Simulation summary

cubic HfCoNiGa(110) slab [No. 216], 8.5 Å slab by r2SCAN+rVV10 -> magnetic moment 0.32 μB per atom